Crystal; Symmetry; Functional; Result
C11H11N3O6S; Cc, monoclinic; r2SCAN+rVV10; "average Bader charge of C 0.21 e; average Bader charge of H 0.27 e; average Bader charge of O -1.07 e; average Bader charge of N -0.77 e; average Bader charge of S 3.38 e"
K2 Np1 O4 Sr1; P2/m, monoclinic; r2SCAN+U; "average Bader charge of K 0.81 e; average Bader charge of Sr 1.55 e; average Bader charge of Np 2.39 e; average Bader charge of O -1.39 e"